Simulation summary

Crystal & Space group & System & Method & Remark & Result \\
\hline
(100)-oriented La3Pd surface & Pnma, no. 62 & film 10.8 angstroms in thickness & rev-vdW-DF2 & - & electronic density of states near the Fermi level (within about 0.2 eV) 1.307 states/eV per atom \\
(110)-oriented MnPd3Al4 surface & P4/mmm, no. 123 & film 4.2 angstroms in thickness & DFT (r2SCAN) & - & electronic density of states near the Fermi level (within about 0.2 eV) 0.377 states/eV per atom; spin polarization near the Fermi level -17.83 %; largest local spin magnetic moment μ_spin 3.997 Bohr magnetons \\
Y3Rh2Sn & - & thin film exposing the (101) face, approximately 10 Å thick, indexed in the ordered unit cell, with Ir on the outermost Rh sites & DFT-PBEsol & - & electronic density of states near the Fermi level (within about 0.2 eV) 0.658 states/eV per atom \\
(11-20)-oriented Nb3TiC2Ge2 surface & P3m1, no. 156 & film 6.3 angstroms in thickness & DFT-PBEsol & - & electronic density of states near the Fermi level (within about 0.2 eV) 0.508 states/eV per atom \\
PtCu3 & I4/mmm & (100) surface, 3.7 Å film & DFT-PBEsol & - & electronic density of states near the Fermi level (within about 0.2 eV) 0.505 states/eV per atom \\
(010)-oriented Sc3TaNb2C6 surface & C2/m, no. 12 & film 4.8 angstroms in thickness & vdW-DF2 & - & electronic density of states near the Fermi level (within about 0.2 eV) 0.532 states/eV per atom \\
(10-10)-oriented Ti2ZnAl3 surface & P63/mmc, no. 194 & film 13.3 angstroms in thickness & DFT-PBEsol & - & electronic density of states near the Fermi level (within about 0.2 eV) 0.860 states/eV per atom \\
(100)-oriented AuAg4In surface & Cmmm, no. 65 & film 8.2 angstroms in thickness & r2SCAN+SOC & doubtful & electronic density of states near the Fermi level (within about 0.2 eV) 0.303 states/eV per atom \\
(110)-oriented Sc3RuAg2 surface & P4/mmm, no. 123 & film 4.6 angstroms in thickness & AM05 & doubtful & electronic density of states near the Fermi level (within about 0.2 eV) 0.751 states/eV per atom \\
(001)-oriented MnCo2 surface & Cmcm, no. 63 & film 9.7 angstroms in thickness & vdW-DF2 & - & electronic density of states near the Fermi level (within about 0.2 eV) 1.460 states/eV per atom; spin polarization near the Fermi level 0.37 %; largest local spin magnetic moment μ_spin 1.397 Bohr magnetons \\
Au4Ag3In2 & - & thin film exposing the (001) face, approximately 8 Å thick, indexed in the ordered unit cell, with Cu on the outermost Ag sites & DFT-PBEsol & - & electronic density of states near the Fermi level (within about 0.2 eV) 0.310 states/eV per atom \\
(10-10)-oriented ζ′-Au5Sn surface & - & film 5.9 angstroms in thickness & DFT-PBEsol & - & electronic density of states near the Fermi level (within about 0.2 eV) 0.333 states/eV per atom \\